Calculated properties

We ran r²SCAN+rVV10 on the lithium copper chromium selenide Li3Cu2Cr5Se10 (R3m) and found that its formation energy per atom is -0.89 eV/atom.
When Co3OF5 (P21/m) is calculated with DFT (r2SCAN), the formation energy per atom is -2.01 eV/atom.